Computed values

Q: What does optPBE-vdW give for Ba3SrCu4O8 in Cm (+3% biaxial strain in the (010) plane)?
A: The volume per atom is 17.1 Å³/atom.

Task: estimate the MACE-MPA-0 (machine-learned potential) result for VRuIrSi3 in Pmm2.
Answer: volume per atom 15.9 Å³/atom